Within r2SCAN+D3(BJ), a freestanding sheet of monoclinic TeSe2 in C2, monoclinic (2 layers thick) is found to have a directional harmonic mean hole mass ⟨1/m_h*⟩⁻¹ of 0.488 m0.

Within GGA-PBEsol, Tl5Cl3Br2 in C2/m is found to have a directional harmonic mean hole mass ⟨1/m_h*⟩⁻¹ of 0.451 m0, an isotropic shear modulus μ (Hill approximation) of 6.26 GPa, a modulus of elasticity (Hill average) of 16.88 GPa, a Poisson's ratio (Voigt–Reuss–Hill average) of 0.349 and a v_L (polycrystal) of 2.042 km s⁻¹.

monoclinic LaYSi2O7 in C2, monoclinic was studied in BEEF-vdW (remark: doubtful), where its directional harmonic mean hole mass ⟨1/m_h*⟩⁻¹ equals 2.550 m0.

cubic ordered KI0.75Cl0.25 in Pm-3m, cubic was studied in GGA-PBEsol, where its directional harmonic mean hole mass ⟨1/m_h*⟩⁻¹ equals 1.016 m0, its isotropic shear modulus μ (Hill approximation) equals 6.81 GPa, its modulus of elasticity (Hill average) equals 17.50 GPa, its maximum zone-centre vibrational frequency of the computational cell equals 128.6 cm⁻¹, its mixing enthalpy with respect to Fm-3m KCl and Fm-3m KI equals 33.78 meV/atom and its Poisson's ratio (Voigt–Reuss–Hill average) equals 0.284.